Calculated properties

* beta-Ga2O3 (C2/m, No. 12), gallium-site lithium paired with oxygen-site nitrogen, charge +3, at a 4-fold site of Ga and a 3-fold site of O, C1 symmetry, atom: the defect's Li, with 4 O, 1 N and 2 Ga as neighbours: r2SCAN on-site force constant (stiffest axis, with all other atoms held) 11.8 eV/Å², on-site force constant (middle axis, with all other atoms held) 8.10 eV/Å², on-site force constant (softest axis, with all other atoms held) 3.12 eV/Å²